Simulation summary

crystal, symmetry, functional, volume [Å³ per atom]
lithium vanadium tungsten oxide (LiV₂WO₆), R3, r2SCAN, 10.2